Simulation summary

compound, symmetry, method, remark, hole effective mass (harmonic mean over directions) [m0]
Ag1 O1 Rb5 S1 Te1, "P4mm, no. 99", r2SCAN+D3(BJ)-ATM, doubtful, 2.796